Calculated properties

Task: estimate the r²SCAN+rVV10 result for the band of the antisymmetric C-H stretch of CH3 bonded to N (the lower in wavenumber of 2 such; 2 modes per cell) at the reacting site before the step (O)2Hf(NEtMe)2* + H2O → (O)2Hf(NEtMe)(OH)* + HNEtMe (earlier: Hf(NEtMe)4 binds at O-H and loses NEtMe as HNEtMe, then the grafted group loses NEtMe as HNEtMe to another O-H) on amorphous SiO2 surface carrying 4.1 × 10¹⁴ OH/cm² (1.5 nm² per periodic cell) (remark: such values missed their lab check in r2SCAN+rVV10; one small patch, and a learned potential made the glass).
Answer: ω_harm (intensity-weighted mean) 2988 1/cm, fundamental frequency in the Morse oscillator model 2851 1/cm and harmonic frequency with H replaced by D 2213 1/cm

Task: estimate the r²SCAN+rVV10 result for a gain peak (mostly the O-H stretch of OH bonded to Mo) in the infrared difference spectrum (after less before, reacting groups only, field normal to the surface, 20 cm-1 line width) of the step O-MoO2Cl* + H2O → O-MoO2(OH)* + HCl (earlier: MoO2Cl2 binds at O-H and loses Cl as HCl) on hydroxylated (-111) face of monoclinic-phase HfO2 with singly coordinated OH at 2.3 nm⁻² and bridging OH at 2.3 nm⁻² (1.3 nm² per periodic cell) (remark: such values missed their lab check in r2SCAN+rVV10; the product may have lower forms).
Answer: harmonic frequency ω 3806 1/cm

Q: What does r²SCAN+rVV10 give for a loss peak (mostly the Si-H stretch of SiH bonded to three Si) in the infrared difference spectrum (after less before, reacting groups only, field normal to the surface, 20 cm-1 line width) of the step SiH2Cl2(g) → SiH2Cl* + Cl* (at two bonded surface atoms (bare Si and bare Ge)) on H/Si(110) (H-capped everywhere but the reacting site) (1.3 nm² per periodic cell) (remark: the product may have lower forms)?
A: The harmonic frequency ω is 2140 1/cm.

Task: estimate the r²SCAN+rVV10 result for the band of the N-H stretch of weakly hydrogen-bonded NH bonded to Hf and Si (one mode per cell) at the reacting site after the step N-Hf(NH2)(NEtMe)2* + NH3 → N-Hf(NH2)2(NEtMe)* + HNEtMe (earlier: Hf(NEtMe)4 binds at N-H and loses NEtMe as HNEtMe, then NH3 replaces the grafted group's NEtMe with NH2, releasing HNEtMe) on β-Si3N4(0001) functionalized with NH2 at 6.0/nm² and NH at 6.0/nm² (1.5 nm² per periodic cell) (remark: such values missed their lab check in r2SCAN+rVV10; the product may have lower forms).
Answer: harmonic frequency ω 3522 1/cm and harmonic frequency with H replaced by D 2574 1/cm

Q: What does DFT (PBEsol) give for the band of the W-O stretch of OH bonded to Ga and W (one mode per cell) at the reacting site after the step O-WF5* + H2O → O-WF4(OH)* + HF (earlier: WF6 binds at O-H and loses F as HF) on amorphous InGaZnO4 surface carrying 6.9 × 10¹⁴ OH/cm² (1.2 nm² per periodic cell) (remark: such values missed their lab check in r2SCAN+rVV10; one small patch, and a learned potential made the glass; the product may have lower forms)?
A: The harmonic frequency ω is 409 1/cm.

Task: estimate the RPBE at r²SCAN's lattice result for the C–H complex (C_As–H_i) in AlAs (charge -2, C2v symmetry, local vibrational mode: the 3rd highest of 14, a bend or wag of H across its bonds to Al and Al).
Answer: harmonic mode frequency ω (64-site supercell, Brillouin zone sampled at one point) 777 1/cm